First-principles data

crystal & system & method & remark & result \\
\hline
reaction H$_2$* → 2 H* on Ru(10-15) precovered with 2.4 PhEt per nm² & 1.69 nm² cell, PhEt: ethylbenzene & optB88-vdW//rev-vdW-DF2 & the same calculation in rev-vdW-DF2 missed its lab check on clean surfaces' barriers; an adsorbed state may be short-lived; it may split as it lands; getting through the layer probably has a higher barrier; no saddle, as the path falls straight to the products & energy of the proposed path's top above the adsorbed reactant 0.19 eV \\
amorphous HfO2 with 6.7 OH per nm² & Ti atom (bonded to 4 F, and to 2 O of the surface) of intact adsorbed TiF4, coverage 0.84 per nm² & r2SCAN ΔSCF on r2SCAN+rVV10 geometries & its lab check passed, but had no case like this; one small patch, and a learned potential made the glass; partly dissociated, with a bond stretched by over 18%; its calibration, in a metal, may not carry over; a bond of the surface opens; less sure, as electrons probably drifted into a level that the hole pulls down; less sure for a transition metal in a compound & core-level Ti 2p3/2 binding energy (from the vacuum level of the adsorbate-free surface, calibrated to one measured line) 463.81 eV \\
bare Cu(100) & band of the symmetric Si-C stretch of CH3 bonded to Si (one mode per cell) at the reacting site after the step SiMe3(NMe2) → SiMe3* + NMe2*, 1.0 nm² cell & r2SCAN+rVV10 & such values missed their lab check in r2SCAN+rVV10; the product may have lower forms & harmonic wavenumber 603 cm-1; harmonic wavenumber with D in place of H 550 cm-1 \\
In on Si's site near the interface of amorphous SiO2 on amorphous InGaZnO4 & 0.3 Å into the amorphous SiO2 from interface 2, at a site bonded to 4 O & HISS & one site in one model; involves a charge at which the stack's own anions bond to each other; the same calculation in HSE06 missed its lab check & effective correlation energy U (charge 0) 0.45 eV \\
tetragonal (P42/nmc) HfO2 with La on 6.25% of the cation sites and compensating vacancies on 1.56% of the O sites & clamped to the polar phase's (001) plane at 0% biaxial strain, in its own lowest orientation, one quasi-random Hf30La2O63 cell & HSE06 on r2SCAN+rVV10 geometries & the same calculation in r2SCAN+rVV10 missed its lab check; the tetragonal cell is distorted, and is tetragonal only on average & energy relative to the polar Pca21 film 48.6 meV per formula unit \\
a-InGaZnO (In:Ga:Zn = 1:4:1) & O atom (neighbours Ga at 1.91 Å (which has 5 O), In at 2.06 Å (5 O), In at 2.15 Å (5 O); 3.54 Å from the defect) at an O vacancy (charge 0; the missing O was bonded to 1 In, 2 Ga and 1 Zn; nearest metals Ga at 1.5 Å, Zn at 1.8 Å, In at 2.3 Å, Ga at 2.8 Å and Zn at 3.1 Å) & LAK on r2SCAN geometries & such values missed their lab check; a learned potential made the glass; the sign means little, as η is near 1 & quadrupole coupling C_Q of ¹⁷O -3.47 MHz; field-gradient asymmetry η 0.86 \\
alpha-gallium nitride & F–In defect pair (F$_{\mathrm{i}}$–In$_{\mathrm{Ga}}$), charge -1, Cs symmetry, local vibrational mode: the 2nd highest of 7 found about its light atoms, mostly of atoms other than the defect's F & r2SCAN & further local modes may be missing & share of the mode's kinetic energy (on an N 2.33 Å from the defect's F) 0.57; share of the mode's kinetic energy (on an N 2.32 Å from the defect's F) 0.26; share of the mode's kinetic energy (on the defect's F) 0.07 \\
wurtzite ZnO with Ti on 4.17% of the cation sites and compensating vacancies on 4.17% of the cation sites & stress-free, one quasi-random Zn44Ti2O48 cell & r2SCAN+rVV10 & - & mean internal parameter u 0.3820 \\
cubic gallium antimonide & vacancy on the Ga sublattice (VGa), ground-state configuration in each charge state & HSE06 & the spin is unsure; not checked against measurements & transition level above the valence band top at a hydrostatic volume change of -1.5% (-1/-2) 0.253 eV; transition level above the valence band top at a hydrostatic volume change of +1.5% (-1/-2) 0.250 eV; transition level above the valence band top at -2% biaxial strain in the (001) plane in the most favourable orientation (-1/-2) 0.248 eV; transition level above the valence band top at +2% biaxial strain in the (001) plane in the most favourable orientation (-1/-2) 0.122 eV; transition level above the valence band top at -1% strain under uniaxial stress along [110] in the most favourable orientation (-1/-2) 0.171 eV; transition level above the valence band top at +1% strain under uniaxial stress along [110] in the most favourable orientation (-1/-2) 0.239 eV \\
magnesium and molybdenum co-doped ZrO$_2$, antipolar orthorhombic phase (Pbca), at 6.25% and 6.25% of cation sites, respectively & cell and ions relaxed to zero stress, single Zr$_{28}$Mg$_2$Mo$_2$O$_{64}$ SQS cell & HSE06 on r2SCAN+rVV10 geometries & not checked against measurements & theoretical band gap (counting any defect levels) 3.29 eV \\
BP (F-43m) with C on 1.56% of the B sites (6.7×10²⁰ cm⁻³) & periodic array of neutral dopants, at the undoped r2SCAN lattice & r2SCAN & not checked against measurements & mean linear lattice strain if the cell were freed -0.106 %; linear lattice strain per dopant density -1.59 Å³; theoretical change in the band gap from the dopants' lattice strain alone -0.004 eV \\
gas-phase formation of Ta(CH$_3$O)$_2$I$_3$ and HI from Ta(CH$_3$O)I$_4$ and CH$_3$OH by protonolysis & - & PW6B95-D3(BJ)//ωB97X-D3(BJ) & the same calculation in ωB97M-V missed its lab check on transition metals' reaction enthalpies & reaction enthalpy at 298 K -42.6 kJ/mol \\
reaction Al(C$_2$H$_5$)$_3$Cl* + Cu* → Al(C$_2$H$_5$)$_2$Cl* + Cu(C$_2$H$_5$)* on Al/Cu-terminated η2-CuAl(001) (axes b < c < a) & - & rev-vdW-DF2 & this method puts whole depositions too far uphill & reaction energy (each species adsorbed separately) -0.78 eV \\
second transition state in the aqueous oxidation of the Si-H bond of SiH(NH2)2-H (a cluster model of hydrogen-rich nitride or polysilazane) by H2O2 & 3 further explicit waters, etchant at 1 mol/L, multistep oxidation; at this point: 2 H transfers & B3LYP-D4/C-PCM & - & Si-H distance (bond to the leaving group) 1.477 Å; magnitude of the imaginary frequency 298 cm-1 \\
Ge-site-doped SiGe (F-43m) with 7.3×10²⁰ Zn atoms per cm³ (3.12% of that sublattice) & atomically ordered alloy, neutral dopants on a regular lattice, r2SCAN cell of the dopant-free crystal, SOC off & r2SCAN & not checked against measurements & theoretical band gap of the undoped host 0.774 eV \\
bare Ag(111) & ordered monolayer of the alcohol C12H26O (R-OH → RO* + ½ H2, R = dodecyl), 4.63 molecules per nm², 1 per cell & r2SCAN+rVV10 on rev-vdW-DF2 geometries & not checked against measurements & reaction energy per molecule (from the uncoated surface and the gas, negative if favourable) -0.89 eV; work function of the uncoated surface 4.53 eV \\